Calculated properties

With r²SCAN, we obtain for substitutional In on the Ir site in IrCr3 in #223 (1 in 8) a density of states within about 0.4 eV of the Fermi level of 1.206 states/eV per atom.